CsCo₂P₂ [I4/mmm, tetragonal]; PET-OMat-S (machine-learned potential); polycrystalline shear modulus in the Voigt-Reuss-Hill approximation: 32.04 GPa; VRH-averaged elastic modulus E: 79.49 GPa; elastic constant C11: 116.8 GPa; elastic constant C12: 27.68 GPa; elastic constant C13: 30.72 GPa; elastic constant C33: 64.06 GPa
Ti2TaRe3 [P3m1]; r²SCAN+D3(BJ)+SOC; formation energy from the elements: -0.37 eV/atom